Computed values

Ba2S3 (space group I4_1md, tetragonal) by GGA-PBEsol -> calculated direct gap E_g,dir 1.504 eV
RhCu2Al2 (space group R3m, rhombohedral), Si_Al (next to 6 Al, 3 Cu and 3 Rh), 25% Si doping by r²SCAN -> electronic density of states near the Fermi level (within about 0.4 eV) 0.430 states/eV per atom
Si3GeSn2 (space group I-4m2, tetragonal) by GGA-PBE (remark: doubtful: the gap is so narrow that the bands may be inverted) -> hole effective mass m_h* harmonically averaged over directions 0.086 m0
zirconium(IV) sulfide (space group P-3m1, trigonal), Cu_i⁰, biaxially strained by -4.5% in the (0001) plane, cell of 27 atoms by LDA -> calculated HOMO-LUMO gap 0.000 eV
CaCd2Sb2(10-11) slab (space group P-3m1, trigonal), thickness t = 7.1 Å by PBE+D3(BJ) -> CBM depth below vacuum 3.7 eV
pyrite iridium dioxide by AM05 -> electronic density of states near the Fermi level (within about 0.4 eV) 0.619 states/eV per atom
alpha-silicon nitride, C_N (site 2 of 4), substituted fraction x = 1/16 by GGA-PBE (remark: doubtful) -> net spin magnetization integrated over the cell 0.500 Bohr magnetons, maximum local spin moment 0.197 Bohr magnetons
Ba2PCl (space group R-3m, rhombohedral), S_Cl, substituted fraction x = 1/7 by GGA-PBEsol -> substitution energy 1.4 eV